crystal  space group  case  method  remark  surface formation energy [J/m²]
Mg2Ge3O8  P4332  (100) surface  r²SCAN  -  1.20
NdIO₅  C2/c  (112̄) surface  r²SCAN  -  0.63
RhCr₁₂Ba₁₇S₃₆  P1  (11̄1) surface  r²SCAN  perhaps lowered by a distortion  0.63
AlSmSrO₄  I4mm  (101) surface  r²SCAN  -  1.55
Ga₂TeS₂  Cc  (010) surface  r²SCAN  -  0.44
CdCa₂O₃  Cmcm  (010) surface  r²SCAN  -  0.83
GaAlSb2  P-4m2  (100) surface  r2SCAN+rVV10  -  0.73
SnAl₂Ti₅  I4/mmm  (112) surface  r²SCAN  -  1.81
Nd5Ge3N  P63/mcm  (10-11) surface  r²SCAN  -  1.08
Cu5Sn2Te7  C2  (20-1) surface  r²SCAN  -  0.40
Cu3Te2  P4mm  (103) surface  r²SCAN  -  0.25
Cr₃Ta₂Si  P6₃/mmc  (101̄0) surface, no spin  r2SCAN+rVV10  -  3.61
spinel Rh₂MnO₄  -  (311) surface  r2SCAN+U+rVV10  -  1.97
Ti₁₁Ba₂O₂₄  P1  (11̄0) surface  r²SCAN  may be polar  1.08
RhRu₆Ta₅  Immm  (011) surface  r²SCAN  -  2.83
UK₄O₅  P1̄  (011̄) surface  r²SCAN  -  0.44
Rh₃Dy₂Si  R3̄m  (011̄5) surface  r²SCAN  -  1.77
Sn₄RhBa  Cmcm  (130) surface  RPBE  -  0.38
Nb₂Mg₃O₈  C2/c  (110) surface  r²SCAN  -  0.93
SrCu2As2  I4/mmm  (001) surface  r2SCAN+rVV10  -  0.80
In₂Ag₂Sr  Pnma  (012) surface  r²SCAN  -  0.79
orthorhombic perovskite scandium aluminate  -  (021) surface  r²SCAN  -  1.83
Zr₈O₂N₃  C2/m  (401̄) surface  r²SCAN  -  1.81
AgTe₃  Im3̄m  (211) surface  r2SCAN+rVV10  -  0.42
InSc₃S  Pnma  (001) surface  r2SCAN+rVV10  -  1.45
D019 PtCo₃  -  (101̄0) surface  r²SCAN  -  2.09
AlNi₃LiO₅  Cm  (203̄) surface  r2SCAN+U  -  1.16
Bi₂Sn₅In₂  C2/m  (601̄) surface  r2SCAN+rVV10  -  0.48
Heusler GaMnCo₂  Fm3̄m  (110) surface  r²SCAN  -  2.07
Al₂Cu₂Se₃S  C2  (001) surface  r²SCAN  -  0.51
Bi2SbTe  R-3m  (10-14) surface  r2SCAN+rVV10  -  0.39
GaPd₂Ba  Pnma  (101) surface  r2SCAN+rVV10  -  0.75